Simulation summary

compound, symmetry, system, observed, functional, result
BiMg16Sb7N24, No. 6, -, -, r2SCANh, calculated band gap including spin-orbit coupling 2.46 eV; crystal density 4.58 g/cm³; E_hull (compound itself excluded from the hull) 48 meV/atom
CsNi4CuSnS2, No. 123, -, -, r2SCAN+rVV10, magnetic moment per atom 0.00 μ_B/atom
RbAgZrS3, No. 63, -, -, r2SCAN, bulk elastic modulus 39 GPa
Ca5Ga19Si, I4, interstitial H, -, r2SCAN, change in total cell magnetisation on addition of one hydrogen atom 0.00 Bohr magnetons
RbNi2GeO3(AsO4), No. 148, -, -, r2SCAN+U+rVV10, bulk elastic modulus 98 GPa
Ba5As3, No. 193, -, -, HSE06, calculated Eg^dir 0.71 eV
Hg(NO3)2, Pa-3, -, -, r2SCAN+D4, bulk elastic modulus 30 GPa
AgZnAlTe3, No. 20, carriers: holes, -, "HSE06 with spin-orbit coupling where it matters, averaged at 300 K, over all directions", average effective mass of holes with the HSE06 hybrid functional 0.52 m₀
Tl2WO6, P2/c, -, -, r2SCAN, magnetic moment per atom 0.00 μ_B/atom
MnV2O7, C2/c, -, -, r2SCAN+U, E_form -2.07 eV atom⁻¹
PbAl2Si2O8, No. 147, -, -, r2SCAN, calculated electronic band gap 4.79 eV
β-Ge3N4, P63/m, -, "Ge3N4 (hexagonal): density 5.25 g/cm³ (powder, 298 K)", r2SCAN, crystal density 5.27 g/cm³; E_hull (compound itself excluded from the hull) -155 meV/atom; atomisation energy per atom 4.56 eV atom⁻¹
NiP, Cmc21, -, -, r2SCAN, bulk elastic modulus 173 GPa
Mg2Ir5ZnB2, No. 127, neutral vacant Mg site (Va_Mg), -, r2SCAN, total magnetic moment change ΔM upon vacancy formation 0.00 Bohr magnetons
ZrGeSb(001) surface, No. 129, -, -, RPBE, DFT-RPBE adsorption energy E_ads of H 0.05 eV; E_ads of CH3 (RPBE) 0.61 eV; RPBE-calculated ΔE_ads(H) − ΔE_ads(CH3) -0.56 eV
TiV3Ni12, No. 123, -, -, "r2SCAN, from the Fermi surface", average plasma frequency ωp 3.65 eV